First-principles data

| Crystal | Symmetry | Case | Theory | Remark | Result |
|---|---|---|---|---|---|
| bare Cu(111) versus amorphous SiO2 with 4.1 OH per nm² | - | initial uptake of trichloro(cyclopentadienyl)hafnium after the inhibitor (dimethylamino)trimethylsilane (100 Pa; a full layer wherever it stays), precursor at 10 Pa | transition-state theory on r²SCAN+rVV10 (no better than guessing on published processes) | this method missed its lab check on sticking probabilities; first steps on ideal surfaces, not a film's selectivity; one patch of a glass that a learned potential made; the limits are for a further step that takes 1 s or no time; the slab has a lower form; this approach missed its lab check on selectivity; uptake on SiO2 may be too high | lower limit of log10 of the uptake rate on Cu(111) over that on SiO2 (150 °C) 20.9; lower limit of log10 of the uptake rate on Cu(111) over that on SiO2 (250 °C) 14.8; upper limit of log10 of the uptake rate on Cu(111) over that on SiO2 (150 °C) 23.8; upper limit of log10 of the uptake rate on Cu(111) over that on SiO2 (250 °C) 20.5 |
| hydroxylated monoclinic HfO2(-111), with 2.3 terminal OH, 2.3 bridging OH and 2.3 H2O per nm² | - | etch step HF(g) → F (on 1 Hf) + H (on 1 O) (HF splitting its H-F bond, starting over Hf and O), 1.31 nm² cell | RPBE//r²SCAN+rVV10 | not checked against measurements | adsorption energy before reaction (negative if bound) -0.32 eV; reaction energy (from the separated reactants to the product) -0.94 eV; energy of the same dissociation (from the separated reactants to its lowest product found, which may be bonded otherwise than in the equation) -0.89 eV |
| clean Ru(0001) | - | reaction Ru(tmm)(CO)3 → C7H5O3Ru* + H* (by C-H scission; Ru(tmm)(CO)3 = tricarbonyl(trimethylenemethane)ruthenium) at a full inhibitor layer of 1,2,4-triazole (bound by triazole → C2H3N3*; 3.8 per nm²), less one molecule per cell,, surface cell area 1.57 nm², p = 10 Pa | transition-state theory on optB88-vdW//r²SCAN+rVV10 | not checked against measurements; assumes that the H is carried off; from a constrained structure, not a true saddle; the inhibitors move aside, over an unknown barrier; the top may be a constrained point on the way into the layer; with estimated vibrations | log10 of the net rate per site in s⁻¹, ignoring competing reactions (150 °C) 4.2; log10 of the net rate per site in s⁻¹, ignoring competing reactions (250 °C) 4.2; log10 of the net rate per site in s⁻¹, ignoring competing reactions (350 °C) 4.0 |
| amorphous SiO2 (4.1 OH/nm²) | - | etch step (*O)3SiF + HCl(g) → (*O)2SiClF + *OH (HCl breaking the Si-O back bond), site with one Si atom initially bonded to one F (1.59 Å) and three O (1.60, 1.63, 1.63 Å), 1.45 nm² surface cell | transition-state theory on ωB97M-V//r²SCAN+rVV10 with a CCSD(T) cluster correction | r2SCAN+rVV10 missed its lab check on barriers; one patch of a glass that a learned potential made; one site of one small amorphous model; the reference surface relaxed to a lower form; the surface is metastable, as it has a lower form | log10 of the rate of crossing the barrier in s⁻¹ (from the gas at 1 Torr, per free site, 25 °C) -18.7; log10 of the rate of crossing the barrier in s⁻¹ (from the gas at 1 Torr, per free site, 250 °C) -9.6; log10 of the rate of crossing the barrier in s⁻¹ (from the gas at 1 Torr, per free site, 600 °C) -4.7; log10 of the rate constant of crossing the barrier in s⁻¹ (from the adsorbed state, 25 °C) -14.4; log10 of the rate constant of crossing the barrier in s⁻¹ (from the adsorbed state, 250 °C) -3.0; log10 of the rate constant of crossing the barrier in s⁻¹ (from the adsorbed state, 600 °C) 3.0 |
| amorphous InGaZnO4 with 6.9 OH per nm² | - | reaction O-GaMe2* + H2O → O-GaMe(OH)* + CH4 (co-reactant's ligand exchange; following O-H* + GaMe3 → O-GaMe2* + CH4; the grafted Ga is bonded to two O of the surface), 1.16 nm² cell | transition-state theory on ωB97M-V//r²SCAN+rVV10 | r2SCAN+rVV10 missed its lab check on barriers; a lower path may exist; one patch of a glass that a learned potential made; other bonds change too; the barrier may be largely the molecule's release from another site | log10 of the rate constant of crossing the barrier in s⁻¹ (from the adsorbed state, 400 °C) 1.2 |
| F on O's site in amorphous In-Ga-Zn oxide (In:Ga:Zn = 4:1:1) | - | charge -1, as a fluoride ion, with two electrons trapped near it, with F bonded to Ga at 2.04 Å, In at 2.26 Å, In at 2.38 Å | DFT-r2SCAN | a learned potential made the glass; in a larger cell the conduction band may take its electrons | highest harmonic wavenumber of the defect's atoms, with the host held 352 cm-1; Bader charge of that F -0.81 e |
| gaseous Co(EtCp)2 | - | name: bis(ethylcyclopentadienyl)cobalt | binary-encounter-Bethe (BEB) theory on Hartree-Fock orbitals with an ωB97M-V threshold | not checked against measurements; its ionization threshold is unsure; Hartree-Fock's electronic state may differ from DFT's | total electron-impact ionization cross section at 50 eV 30.8 Å²; total electron-impact ionization cross section at 70 eV 33.2 Å²; total electron-impact ionization cross section at 100 eV 32.9 Å²; total electron-impact ionization cross section at 200 eV 26.9 Å²; total electron-impact ionization cross section at 500 eV 16.2 Å²; total electron-impact ionization cross section at 1000 eV 9.97 Å² |
| Al/F co-substituted polar orthorhombic ZrO2, Al at 3.12% of the cation sublattice and F at 1.56% of the anion sublattice | - | fully relaxed at zero stress, one Zr31AlO63F special quasirandom structure, uniform switching path that exchanges the polar and spacer layers | r²SCAN+rVV10 | this method missed its lab check; another path to the same state is lower; real films switch at far lower fields | intrinsic coercive field from the path's steepest slope (forward) 15.2 MV/cm; intrinsic coercive field from the path's steepest slope (backward) 12.8 MV/cm |
| Mo | Im-3m | cleavage on the (110) plane | DFT-r2SCAN | this method missed its lab check; leaves out plastic flow and lattice trapping | Griffith mode-I fracture toughness (lowest over the crack front's directions) 1.42 MPa m^0.5; Griffith mode-I fracture toughness (highest over the crack front's directions) 1.48 MPa m^0.5 |
| amorphous In-Ga-Zn oxide (In:Ga:Zn = 4:2:3) | - | O atom (bonded to 1 In, 1 Ga and 1 Zn; 3.67 Å from the defect) at interstitial H (charge -1; as a hydroxyl; nearest metals Zn at 2.6 Å, In at 2.6 Å, In at 2.7 Å, Ga at 2.8 Å and Ga at 3.1 Å) | DFT-r2SCAN | not checked against measurements; a learned potential made the glass; it may ionize in a larger cell; metals trap two of the electrons, and in HSE06 such forms are almost never as stable as charge +1; without the cell's charged background, about 0.2 eV higher per unit of positive charge; with the core hole its sign may differ | initial-state O 1s binding-energy shift (relative to its element's mean in the defect-free film) -0.09 eV; initial-state O 1s binding-energy shift (relative to the same atom without the defect) -0.17 eV |
| OH-terminated amorphous Al2O3 (7.2 OH nm⁻²) | - | reaction O-H* + APTES → O-Si(OEt)2(C3H8N)* + EtOH (APTES = (3-aminopropyl)triethoxysilane), surface cell area 1.11 nm², p = 10 Pa | transition-state theory on optB88-vdW//r²SCAN+rVV10 | r2SCAN+rVV10 missed its lab check on sticking probabilities; crowded by its periodic images; one patch of a glass that a learned potential made; the slab has a lower form | Arrhenius activation energy of the reaction from the adsorbed state (250 °C) 1.19 eV; log10 of the rate constant of the reaction from the adsorbed state in s⁻¹ (250 °C) 0.5; log10 of the reverse rate constant in s⁻¹ (250 °C) -3.7; log10 of the reaction probability per collision (250 °C) 0.0 |